Calculated properties

| Compound | Space group | System | Theory | Result |
|---|---|---|---|---|
| Mg4AuSn | R-3m, #166 | Ga at the Mg position (10-fold site), 1 in 16 | r2SCAN+rVV10 | electronic density of states near the Fermi level (within about 0.4 eV) 0.352 states/eV per atom |
| SrAgAl2Si(100) slab | Imm2, #44 | 4.2 Å film | r2SCAN | electronic density of states near the Fermi level (within about 0.2 eV) 0.420 states/eV per atom |